Calculated properties

Q: What does DFT-r2SCAN give for ReMoO5 in Cc (at 4 GPa)?
A: The calculated energy band gap is 0.00 eV.

Task: estimate the PET-OMat-S (machine-learned potential) result for the barium iron telluride BaFe₂Te₃ in Cmcm.
Answer: bulk modulus 27 GPa

Q: What does DFT-r2SCAN give for the indium gallium aluminum antimonide InGaAlSb₃ in P6₃mc?
A: The ρ_calc is 5.129 g cm⁻³, the mean nearest-neighbour (NN) spacing is 2.696 angstrom, the lattice constant a is 4.432 angstrom, the unit cell dimension c is 21.95 angstrom and the ⟨d⟩ from the Sb site to its 4 NNs is 2.725 angstrom.

Task: estimate the DFT (LDA) result for the titanium tungsten molybdenum carbide TiWMoC₂ in R3m.
Answer: calculated energy band gap 0.00 eV

Task: estimate the HSEsol result for Ti₂GeO₆ in C222 (+1.2% uniaxial strain along [100]).
Answer: calculated energy band gap 5.40 eV

Q: What does DFT-HSE06 give for ordered Si₀.₅Ge₀.₅ in P-6m2 (-1% uniaxial strain along [11-20])?
A: The calculated minimum vertical band gap is 1.148 eV.

Q: What does PBE+D3(BJ) give for AlB₃N₃P in Pmm2 (at 4.5 GPa)?
A: The average volume per atom is 10.4 Å³/atom.

Task: estimate the DFT-PBE result for a sheet of SbVSe4 (-0.8% uniaxial strain in its plane, at right angles to a shortest lattice vector) (remark: doubtful).
Answer: spin polarisation in the vicinity of the Fermi level 39.96 %

Q: What does DFT-PBEsol give for InAl2Bi3 in P3m1 (on the lattice of InAl2Sb3)?
A: The bulk modulus is 60 GPa.

Task: estimate the DFT-PBEsol result for Tl₂LiSbI₆ in Fm-3m (on the lattice of Cs2LiSbI6).
Answer: conduction-band effective mass 0.35 m_0

Q: What does SevenNet-l3i5 (machine-learned potential) give for Ag6SnSb in Pmm2 (+3% biaxial strain in the (001) plane, other dimensions held)?
A: The energy difference ΔE with respect to the unstrained lattice is 15.92 meV per atom and the mean in-plane stress σ∥ (positive = tensile) is 3.904 GPa.

Task: estimate the DFT-r2SCAN result for the titanium bismuth aluminum oxide Ti₂BiAlO₆ in P4/mmm (at 7.5 GPa).
Answer: dilatation ΔV/V -3.606 %

Q: What does DFT-PBE give for the tungsten nickel silicide WNiSi₄ in C2/m?
A: The heat of formation is -0.18 eV per atom.

Q: What does MACE-MPA-0 (machine-learned potential) give for a sheet of PtTe2?
A: The frequency of the lowest Γ-point optical mode (negative values denote imaginary frequencies) is 118.7 cm^-1.

Q: What does PET-OMat-S (machine-learned potential) give for Fe₄Ni intermetallic in I4/mmm?
A: The bulk modulus is 143 GPa.
In experiments on Fe0.8Ni0.2 (alloy, ε (hcp), P63/mmc), the bulk modulus is 171.8 GPa (high-pressure phase, extrapolated to zero pressure, diamond-anvil XRD).

Q: What does MACE-MPA-0 (machine-learned potential) give for the titanium iridium oxide TiIrO₄ in Pmmm (remark: without LO-TO splitting)?
A: The ω_max(Γ) is 690 cm^-1.